DFT results

1. Ti at the Σ11 (113)[1-10] symmetric tilt grain boundary in fcc Ir, 1.17 solute atoms per nm²: RPBE (remark: the same calculation in r2SCAN missed its lab check; the solute's site lies off the boundary plane) E_seg at the most stable site (reference: most stable site in bulk Ir, negative = bound) 0.00 eV